r²SCAN+D3(BJ)-ATM run on CdZn2Mg3S3Se3 (space group P31m) finished: atomic volume = 23.4 Å³/atom
SevenNet-0 (machine-learned potential) run on HfZnO2F2 (space group Cm) finished: atomic volume = 11.6 Å³/atom